Computed values

V2ZnC MAX phase | r²SCAN | calculated band gap 0.0 eV
LiBa2InTe3 (P3m1, #156) | DD-r2SCANH with spin-orbit coupling | calculated band gap 2.2 eV
InGaAl8Bi2Sb8 (P3m1, #156) | r2SCANh | calculated band gap 0.6 eV
La2LuYTi4O10S4 (Amm2, #38) | r²SCAN | calculated band gap 1.1 eV
MgZnB24C4 (Imm2) | HSE06 | calculated band gap 2.3 eV
Sr4TiTa3O12 (P4/mmm) | r²SCAN | calculated band gap 0.0 eV
Bi(IO3)(SO4) (P21/c, #14), start: r²SCAN | GW (G0W0@r2SCAN) | calculated band gap 5.3 eV
ordered BeTe0.5Se0.5 (Pna21, #33) | HSE06 | calculated band gap 3.4 eV
Mg3Si(BO3)2(CO3)2 (R-3, #148) | HSE06 | calculated band gap 6.8 eV
Ga4O3(AsO4)2 (P1) | HSE06 | calculated band gap 4.0 eV
Sr7LaBi6Br2 (Fm-3m) | r2SCAN+rVV10 | calculated band gap 0.0 eV
SrPtH4 (P4/mmm, #123) | r2SCAN+rVV10 | calculated band gap 0.2 eV
Cu3AgP8 (P21/c, #14) | HSE06 | calculated band gap 1.3 eV
Gd2ZrO5 (Cmcm) | HSE06 | calculated band gap 5.5 eV
RbBaSb (P63/mmc, #194) | r²SCAN | calculated band gap 0.8 eV
ZnInSbTe (Cc) | evGW0 | calculated band gap 1.2 eV
stannite Cu2ZnSiTe4 (I-42m) | DD-r2SCANH with spin-orbit coupling | calculated band gap 0.8 eV [lab value: band gap 1.47 eV (tetragonal)]
Cr2O4F (P4/n, #85) | HSE06 | calculated band gap 2.8 eV
NbO2Br (Pnma) | HSE06 | calculated band gap 2.7 eV
Mg5ZrTa2N8 (P-1, #2) | r²SCAN | calculated band gap 1.3 eV
Ca4CoHf6Ti5O27F (P1) | HSE06 | calculated band gap 4.4 eV
zinc-blende AlN | GW (G0W0@r2SCAN) | calculated band gap 5.3 eV [lab value: band gap 5.34 eV (zinc blende, indirect)]
Y5C3 (R-3m, #166) | r²SCAN | calculated band gap 0.0 eV
(NH4)6Zn6RhF21 (R-3) | evGW0 | calculated band gap 6.4 eV